Calculated properties

We ran LAK on r2SCAN geometries on an In atom (bonded to 5 O; 3.53 Å from the defect) at an O vacancy holding one H (charge +1; as H on metal; the missing O was bonded to 2 In and 1 Ga; nearest metals In at 2.0 Å, In at 2.2 Å, Ga at 2.9 Å, In at 3.3 Å and In at 3.9 Å) in In-Ga-Zn oxide (amorphous, 4:1:1 metal atomic ratio) (remark: such values missed their lab check, which had only other elements; a learned potential made the glass; includes a lasting rearrangement of the glass) and found that its ¹¹⁵In quadrupole coupling C_Q (eQV_zz/h) is 251 MHz.

We ran HSE06 on r2SCAN geometries on an In atom (bonded to 5 O; 2.77 Å from the defect) at interstitial H (charge -1; as a hydroxyl; nearest metals Zn at 2.6 Å, In at 2.8 Å, In at 2.8 Å, Zn at 2.9 Å and Zn at 3.1 Å) in amorphous InGaZnO4 of low density (4.75 g/cm³) (remark: such values missed their lab check, which had only other elements; a learned potential made the glass; it may ionize in a larger cell; metals trap two of the electrons, and in HSE06 such forms are almost never as stable as charge +1) and found that its ¹¹⁵In quadrupole coupling C_Q (eQV_zz/h) is 206 MHz.

We ran HSE06 on r2SCAN geometries on an In atom (with a share of the trapped electrons; neighbours O at 2.17, 2.17, 2.18 and 2.40 Å; nearest metal Zn at 2.75 Å; 1.66 Å from the defect) at an O vacancy (charge 0; the missing O was bonded to 2 In and 2 Zn; nearest metals In at 1.7 Å, Zn at 2.1 Å, In at 2.2 Å, Zn at 2.6 Å and Ga at 3.2 Å) in In-Ga-Zn oxide (amorphous, 3:1:1 metal atomic ratio) (remark: such values missed their lab check, which had only other elements; a learned potential made the glass) and found that its ¹¹⁵In quadrupole coupling C_Q (eQV_zz/h) is 213 MHz and its electric field gradient asymmetry parameter is 0.43.

When an In atom (with a share of the trapped electrons; neighbours O at 2.13, 2.31, 2.35 and 2.35 Å; nearest metal Zn at 2.99 Å; 1.78 Å from the defect) at an O vacancy (charge 0; the missing O was bonded to 3 In and 1 Zn; nearest metals In at 1.8 Å, Zn at 1.8 Å, In at 2.5 Å, In at 3.1 Å and Zn at 3.6 Å) in amorphous In-Ga-Zn oxide (In:Ga:Zn = 4:2:3) is calculated with r²SCAN (remark: such values missed their lab check, which had only other elements; a learned potential made the glass; the sign means little, as η is near 1), the ¹¹⁵In quadrupole coupling C_Q (eQV_zz/h) is -269 MHz and the electric field gradient asymmetry parameter is 0.90.

When an In atom (neighbours O at 2.09, 2.13, 2.19, 2.20 and 2.28 Å; H at 2.00 Å; nearest metal Zn at 2.82 Å; 2.0 Å from the defect) at interstitial H (charge -1; as H on metal; nearest metals In at 2.0 Å, In at 2.1 Å, Zn at 2.4 Å, Zn at 2.6 Å and Zn at 2.7 Å) in amorphous In-Zn mixed oxide with a molar In-to-Zn ratio of 1:3 is calculated with r²SCAN (remark: such values missed their lab check, which had only other elements; a learned potential made the glass; usually not the lowest form at this charge), the ¹¹⁵In quadrupole coupling C_Q (eQV_zz/h) is 122 MHz and the electric field gradient asymmetry parameter is 0.63.

We ran LAK on r2SCAN geometries on an In atom (neighbours O at 2.11, 2.21, 2.22, 2.34 and 2.46 Å; H at 1.84 Å; nearest metal In at 3.36 Å; 1.84 Å from the defect) at an O vacancy holding two H (charge 0; as two H on metals; the missing O was bonded to 3 In; nearest metals In at 1.7 Å, In at 2.3 Å, In at 2.3 Å, In at 3.1 Å and In at 3.6 Å) in amorphous In-Ga-Zn oxide (In:Ga:Zn = 10:1:1) (remark: such values missed their lab check, which had only other elements; a learned potential made the glass; the sign means little, as η is near 1) and found that its ¹¹⁵In quadrupole coupling C_Q (eQV_zz/h) is -257 MHz and its electric field gradient asymmetry parameter is 0.90.

When an In atom (bonded to 5 O; 3.13 Å from the defect) at an O vacancy (charge 0; the missing O was bonded to 3 In; nearest metals In at 1.9 Å, In at 2.4 Å, In at 3.1 Å, In at 3.7 Å and In at 3.8 Å) in a-In2O3 is calculated with HSE06 on r2SCAN geometries (remark: such values missed their lab check, which had only other elements; a learned potential made the glass; the structure isn't a minimum in HSE06; it may ionize in a larger cell; includes a lasting rearrangement of the glass), the ¹¹⁵In quadrupole coupling C_Q (eQV_zz/h) is 344 MHz.

We ran LAK on r2SCAN geometries on an In atom (bonded to 5 O; 3.52 Å from the defect) at interstitial H (charge +1; as a hydroxyl; nearest metals Zn at 2.5 Å, In at 2.6 Å, In at 2.6 Å, Zn at 2.6 Å and Zn at 2.9 Å) in amorphous In-Zn mixed oxide with a molar In-to-Zn ratio of 1:1 (remark: such values missed their lab check, which had only other elements; a learned potential made the glass; includes a lasting rearrangement of the glass) and found that its ¹¹⁵In quadrupole coupling C_Q (eQV_zz/h) is -98 MHz.

We ran r²SCAN on an In atom (bonded to 5 O; 3.84 Å from the defect) at an O vacancy holding one H (charge +1; as H on metal; the missing O was bonded to 2 In and 1 Ga; nearest metals In at 2.1 Å, In at 2.4 Å, Zn at 2.6 Å, Ga at 2.7 Å and Zn at 3.1 Å) in amorphous In-Ga-Zn oxide (In:Ga:Zn = 2:1:1) (remark: such values missed their lab check, which had only other elements; a learned potential made the glass) and found that its ¹¹⁵In quadrupole coupling C_Q (eQV_zz/h) is -281 MHz and its electric field gradient asymmetry parameter is 0.48.

We ran r²SCAN on an In atom (bonded to 6 O; 3.61 Å from the defect) at an O vacancy (charge 0; the missing O was bonded to 2 In and 1 Ga; nearest metals Ga at 1.6 Å, In at 2.2 Å, In at 2.6 Å, Ga at 3.0 Å and In at 3.6 Å) in amorphous In-Ga oxide (In:Ga = 3:1) (remark: such values missed their lab check, which had only other elements; a learned potential made the glass) and found that its ¹¹⁵In quadrupole coupling C_Q (eQV_zz/h) is -100 MHz and its electric field gradient asymmetry parameter is 0.76.

We ran r²SCAN on an In atom (bonded to 5 O; to 6 O without the defect; 2.24 Å from the defect) at an O vacancy (charge 0; the missing O was bonded to 3 In and 1 Zn; nearest metals Zn at 1.6 Å, In at 2.0 Å, In at 2.2 Å, In at 2.4 Å and In at 3.6 Å) in In-Ga-Zn oxide (amorphous, 5:1:3 metal atomic ratio) (remark: such values missed their lab check, which had only other elements; a learned potential made the glass; it may ionize in a larger cell) and found that its ¹¹⁵In quadrupole coupling C_Q (eQV_zz/h) is -213 MHz and its electric field gradient asymmetry parameter is 0.30.

When an In atom (with a share of the trapped electrons; neighbours O at 2.12, 2.15, 2.27 and 2.39 Å; nearest metal In at 2.96 Å; 1.67 Å from the defect) at an O vacancy (charge 0; the missing O was bonded to 2 In and 1 Ga; nearest metals In at 1.7 Å, In at 1.9 Å, Ga at 2.3 Å, In at 3.3 Å and In at 3.7 Å) in In-Ga-Zn oxide (amorphous, 3:1:2 metal atomic ratio) is calculated with r²SCAN (remark: such values missed their lab check, which had only other elements; a learned potential made the glass; it may ionize in a larger cell), the ¹¹⁵In quadrupole coupling C_Q (eQV_zz/h) is 266 MHz and the electric field gradient asymmetry parameter is 0.51.

When an In atom (bonded to 6 O; 2.84 Å from the defect) at interstitial H (charge -1; as a hydroxyl; nearest metals Ga at 2.4 Å, Zn at 2.6 Å, Zn at 2.6 Å, In at 2.8 Å and Ga at 2.9 Å) in amorphous In-Ga-Zn oxide (In:Ga:Zn = 2:2:1) is calculated with LAK on r2SCAN geometries (remark: such values missed their lab check, which had only other elements; a learned potential made the glass; it may ionize in a larger cell; metals trap two of the electrons, and in HSE06 such forms are almost never as stable as charge +1), the ¹¹⁵In quadrupole coupling C_Q (eQV_zz/h) is -115 MHz.

When an In atom (bonded to 6 O; 2.60 Å from the defect) at interstitial H (charge +1; as a hydroxyl; nearest metals In at 2.6 Å, In at 2.6 Å, Zn at 2.7 Å, Zn at 2.8 Å and Zn at 3.0 Å) in amorphous In-Zn oxide (In:Zn = 2:1) is calculated with r²SCAN (remark: such values missed their lab check, which had only other elements; a learned potential made the glass; includes a lasting rearrangement of the glass), the ¹¹⁵In quadrupole coupling C_Q (eQV_zz/h) is 235 MHz and the electric field gradient asymmetry parameter is 0.24.

When an In atom (bonded to 5 O; 3.84 Å from the defect) at an O vacancy (charge 0; the missing O was bonded to 1 In and 2 Ga; nearest metals Ga at 1.4 Å, Ga at 2.0 Å, In at 2.1 Å, Ga at 3.4 Å and Ga at 3.4 Å) in amorphous In-Ga mixed oxide with a molar In-to-Ga ratio of 1:2 is calculated with HSE06 on r2SCAN geometries (remark: such values missed their lab check, which had only other elements; a learned potential made the glass), the ¹¹⁵In quadrupole coupling C_Q (eQV_zz/h) is -320 MHz.

When an In atom (bonded to 6 O at 2.11 to 2.24 Å) in amorphous In-Ga mixed oxide with a molar In-to-Ga ratio of 1:1 (quenched sample no. 2, free of defects) is calculated with r²SCAN (remark: such values missed their lab check, which had only other elements; a learned potential made the glass), the ¹¹⁵In quadrupole coupling C_Q (eQV_zz/h) is -106 MHz and the electric field gradient asymmetry parameter is 0.22.

When an In atom (with a share of the trapped electrons; neighbours O at 2.12, 2.12 and 2.20 Å; nearest metal In at 2.79 Å; 2.3 Å from the defect) at an O vacancy holding one H (charge -1; as H on metal; the missing O was bonded to 2 In and 2 Zn; nearest metals Zn at 2.0 Å, Zn at 2.1 Å, In at 2.1 Å, In at 2.3 Å and In at 3.7 Å) in In-Ga-Zn oxide (amorphous, 5:1:6 metal atomic ratio) is calculated with r²SCAN (remark: such values missed their lab check, which had only other elements; a learned potential made the glass; metals trap two of the electrons, and in HSE06 such forms are almost never as stable as charge +1; includes a lasting rearrangement of the glass), the ¹¹⁵In quadrupole coupling C_Q (eQV_zz/h) is -368 MHz and the electric field gradient asymmetry parameter is 0.46.